Computed values

PBEsol gives Ta2W3Ti2 [R-3m] (on the lattice of Ta2W3Mo2) an elastic constant C33 of 315.0 GPa, an elastic constant C44 of 65.83 GPa, a νH of 0.362, a longitudinal sound speed in the polycrystalline material of 4.623 km s⁻¹, a transverse acoustic velocity vT in polycrystalline form of 2.152 km s⁻¹ and a Debye temperature ΘD from the average sound velocity of 286.1 K.